| Crystal | Symmetry | Case | Functional | Remark | Result |
|---|---|---|---|---|---|
| F-43m 3C-SiC with Al impurities filling 3.7% of the Si sites (N_Al = 1.8×10²¹ cm⁻³) | - | periodic array of neutral dopants, at the undoped r2SCAN lattice, no spin-orbit coupling | TASK on r2SCAN geometries | the same calculation in HSE06 missed its lab check | Drude effective mass for an equal density of holes in the rigid bands of the undoped host 0.679 m_e; unscreened Drude plasma frequency of the pure host with equivalent rigid-band hole doping 1.91 eV |
| the gas-phase reaction HfCl4 + Si(OSiH3)3 → HfCl3 + SiCl(OSiH3)3 | - | second reactant: a molecular model of an E′ centre, which is a threefold Si with an unpaired electron; surface modeled: silica | ωB97X-D3(BJ) | - | r(Hf–Cl) of the reacting bond in the first reactant 2.31 Å; BO_Mayer(Hf–Cl) of the reacting bond in reactant 1 1.17; Hirshfeld atomic charge on hafnium in reactant 1 0.66 e |
| the gas-phase dissociative ionization e⁻ + CdCl2 → CdCl + Cl⁺ + 2 e⁻ | - | - | ωB97M-V//ωB97X-D3(BJ) | not checked against measurements | minimum energy thermochemically required for the reaction at 0 K 16.95 eV |
| Al(CH$_3$) adsorbed on the Mo(111) surface | - | - | RPBE//rev-vdW-DF2 | the same calculation in rev-vdW-DF2 missed its lab check | formation energy w.r.t. Al(s) + CH$_4$(g) + H$_2$(g) -0.68 eV |
| reaction Al(CH3)3* → Al(CH3)2* + CH3* on Al-terminated RuAl(100) precovered with 6.5 CH3 per nm² | - | 1.07 nm² cell | harmonic transition-state theory on r2SCAN+rVV10//rev-vdW-DF2 | the same calculation in rev-vdW-DF2 missed its lab check on clean surfaces' barriers; the layer rearranges into a higher form than its reference, and a lower one may exist; only an estimate, as no saddle converged; may be too fast, as any rise to the separated fragments isn't counted | log₁₀ of the forward rate constant k$_f$ (s⁻¹) at 200 °C -3.9; log₁₀ of the forward rate constant k$_f$ (s⁻¹) at 300 °C -1.4; log₁₀ of the forward rate constant k$_f$ (s⁻¹) at 400 °C 0.3; log10 of the reactive uptake coefficient at 300 °C, excluding site blocking by the layer -14.1 |
| uncovered (0001) face of ruthenium | - | N atom (in C6H14N; bonded to 2 C, and to Ru of the surface) of the adsorbed product of the step SiH3(NiPr2) → SiH3* + NiPr2*, coverage 0.99 per nm² | RPBE ΔSCF on r2SCAN+rVV10 geometries | not checked against measurements; the product may have lower forms | N 1s core-level shift (CLS) referenced to N coordinated by 2 C and Si in gas-phase SiH$_3$(NiPr$_2$), aligned to the vacuum level by adding the adsorbate-free surface's work function -1.49 eV |
| amorphous HfO$_2$ with 6.7 OH/nm² | - | reaction OH* + benzotriazole → C6H4N3* + H2O, 1.19 nm² cell | rev-vdW-DF2//r2SCAN+rVV10 | not checked against measurements; one patch of a glass that a learned potential made | ΔE, separated reactants → separated products, annealed surface -0.07 eV |
| bond-breaking step that turns adsorbed SiF$_3$CH$_3$ into adsorbed SiF$_2$CH$_3$ plus fluorine adatom on Ni/Si-terminated NiSi(111) | - | - | harmonic transition-state theory on RPBE//rev-vdW-DF2 | the reactant is unbound in this method, so this means little | log₁₀ of the forward rate constant k$_f$ (s⁻¹) at 200 °C -0.2; log₁₀ of the forward rate constant k$_f$ (s⁻¹) at 300 °C 1.8; log₁₀ of the forward rate constant k$_f$ (s⁻¹) at 400 °C 3.2 |
| polar orthorhombic (Pca21) HfO2 with Cd on 6.25% of the cation sites and compensating vacancies on 3.12% of the O sites | - | stress-free, one quasi-random Hf30Cd2O62 cell | DFT-LDA | - | ⟨ε^S⟩, static relative permittivity 20.7; static k value along the long a-axis at fixed strain 19.0; b-axis static k value at fixed strain 21.9; static dielectric constant along the polar c axis at fixed strain 21.3 |
| hexagonal La$_2$O$_3$ | P-3m1 | C atom occupying a La lattice site ($\mathrm{C_{La}}$), with the pure elements as reservoirs | r2SCAN with HSE06 band edges | not checked against measurements | defect formation enthalpy with the Fermi energy at midgap 7.31 eV; q minimizing the formation energy E$_f$(q) at E$_F$ = E$_g$/2 above the VBM 1 e |
| Cu at the Σ5 symmetric tilt grain boundary on the (310) plane with [001] tilt axis in fcc Ir | - | one solute atom per 0.94 nm² | RPBE | only its sign in r2SCAN was checked against measurements | change in Griffith work of interfacial separation per solute atom (Rice-Wang, negative if embrittling), solute at the energetically preferred site on either fracture surface -0.89 eV |
| β-Si$_3$N$_4$(0001) with surface densities of 6.0 nm⁻² for NH$_2$ and 6.0 nm⁻² for NH | - | band of the Si-N stretch of NH2 bonded to Hf and Si (mixed with the motion of the slab's own bonds; 4 modes per cell) at the reacting site before the step N-HfCl3* + NH3 → N-HfCl2(NH2)* + HCl (earlier: HfCl4 binds at N-H and loses Cl as HCl), 1.5 nm² cell | rev-vdW-DF2 | such values missed their lab check in r2SCAN+rVV10 | harmonic freq. (intensity-weighted avg.) 775 1/cm |
| 4H-SiC (P63mc) with B on 1.56% of the C sites (7.6×10²⁰ cm⁻³) | - | periodic array of neutral dopants, site beside 4 Si (quasi-cubic), at the undoped r2SCAN lattice, site symmetry 3m, no spin-orbit coupling | TASK on r2SCAN geometries | not checked against measurements; another form is close in energy, and other methods may prefer it; its carriers are neither clearly free nor bound; the valence band edge is ill-defined | shift of the lowest minority-spin VBM-derived level upon doping -0.204 eV; spectral weight of the lowest sublevel of the split VB edge for minority spin 44 %; change in energy with doping of the next-to-lowest level split from the top of the valence band, for minority spin 0.303 eV; VBM spectral weight in the second lowest of its split levels (minority spin) 55 % |
| OH adsorbed on Rh(211) precovered with 7.5 O per nm² | - | 1.07 nm² cell | r2SCAN+rVV10//rev-vdW-DF2 | the same calculation in rev-vdW-DF2 missed its lab check on clean surfaces; the slab's lower magnetic state isn't used | ΔE$_f$ [H$_2$O(g)/H$_2$(g) reference] -0.20 eV; adsorption energy difference from the bare surface (positive if weaker) 0.50 eV |
| WAl$_5$ | P6$_3$22 | stoichiometric crystal | RPBE + transition-state theory with r2SCAN vibrations | the same calculation in r2SCAN missed its lab check on diffusion in compounds; a lower path may exist | E$_a$(Al, ⊥ c, 300 °C) for net transport, non-tracer 1.83 eV; log10 of the mass-transport (not tracer) diffusion coefficient of Al in cm²/s at 100 °C in the basal plane -26.0; log10 of the mass-transport (not tracer) diffusion coefficient of Al in cm²/s at 300 °C in the basal plane -17.4; log10 of the mass-transport (not tracer) diffusion coefficient of Al in cm²/s at 400 °C in the basal plane -15.0 |
| CdAuLa | P-62m | r2SCAN structure | r2SCAN+SOC | - | Sharvin conductance per unit area through the (0001) plane 0.500 ×10¹⁵ S/m²; Sharvin conductance per unit area through the (10-10) plane 0.355 ×10¹⁵ S/m²; Sharvin conductance per unit area through the (11-20) plane 0.354 ×10¹⁵ S/m²; Sharvin conductance per unit area through the (10-11) plane 0.488 ×10¹⁵ S/m² |